Simulation summary

r²SCAN run on BaPtSi3 in I4mm finished: density = 7.01 g/cm3, decomposition energy (negative if stable) = 16 meV per atom, cohesive energy = 4.98 eV/atom, DOS(EF) = 0.33 per eV per atom
r²SCAN run on beta-digallium triselenide in Cc finished: density = 4.96 g/cm3, decomposition energy (negative if stable) = -21 meV per atom, cohesive energy = 3.35 eV/atom [experiment: Ga2Se3 (phase not stated): cohesive energy = 3.37 eV per atom (heats of formation)]
r²SCAN run on CeIrSi in P213 finished: density = 9.38 g/cm3, decomposition energy (negative if stable) = -5 meV per atom, cohesive energy = 6.30 eV/atom, DOS(EF) = 0.56 per eV per atom
r²SCAN run on TiSnO4 in P-421m finished: density = 5.67 g/cm3, decomposition energy (negative if stable) = 43 meV per atom, cohesive energy = 5.77 eV/atom